DFT results

Within r2SCAN on HSE06 geometries, the C-Zn pair (C_Si–Zn_Si) in elemental silicon (charge -1, spin 1/2, about Cs symmetry, nucleus: Si with 4 Si at 2.36 to 2.38 Å, 3.9 Å from the atom with the most spin, mean of 2 alike) (remark: the isotropic part lacks core polarization) is found to have an isotropic ²⁹Si hyperfine parameter A_iso of -20.0 MHz and a ²⁹Si anisotropic HFCC A_aniso (A∥ = A_iso + 2A_aniso) of -4.49 MHz. Within HSE06, Si-site W in 4H-carborundum (P63mc, no. 186) (4H polytype, charge +1, spin 1/2, on the quasi-cubic site of Si, about Cs symmetry, nucleus: Si with 4 C at 1.87 to 1.91 Å, 3.06 Å from the atom with the most spin, mean of 2 alike) (remark: the isotropic part lacks core polarization) is found to have an isotropic ²⁹Si hyperfine parameter A_iso of -16.3 MHz and a ²⁹Si anisotropic HFCC A_aniso (A∥ = A_iso + 2A_aniso) of -0.88 MHz. Within HSE06, Cr on Si's site in beta-Si3N4 (P63/m) (charge -2, spin 2, about Cs symmetry, nucleus: Si with 4 N at 1.64 to 1.76 Å, 3.08 Å from the atom with the most spin, mean of 2 alike) (remark: the isotropic part lacks core polarization) is found to have an isotropic ²⁹Si hyperfine parameter A_iso of -7.29 MHz and a ²⁹Si anisotropic HFCC A_aniso (A∥ = A_iso + 2A_aniso) of -0.51 MHz.